{"formula": "CuRhSiS4", "sg": "Imma", "case": "Rh-site Pt (Pt(Rh)), 1 of 4 replaced", "xc": "r2SCAN+rVV10", "calculated width of the largest electronic gap close to E_F [eV]": 0.724, "calculated energy gap between occupied and unoccupied states [eV]": 0.000}
{"formula": "K2YSbSe4", "sg": "P2/m", "case": "Se-site I (I(Se)) (next to 1 Sb and 2 Y), 1 of 16 replaced", "xc": "PBEsol", "calculated width of the largest electronic gap close to E_F [eV]": 1.356, "calculated energy gap between occupied and unoccupied states [eV]": 0.000}